DFT results

a-SiO2 with 4.1 surface OH sites per nm², band of the Si-C stretch of CH2 bonded to C and Si (mixed with the skeletal bend at Si bonded to C, two Cl and O; one mode per cell) at the reacting site before the step O-H* + O-Si(nPr)Cl2* → (O)2Si(nPr)Cl* + HCl (earlier: Si(nPr)Cl3 binds at O-H and loses Cl as HCl), 1.5 nm² cell by r2SCAN+rVV10 (remark: such values missed their lab check in r2SCAN+rVV10; one small patch, and a learned potential made the glass) => harmonic normal-mode frequency 776 cm-1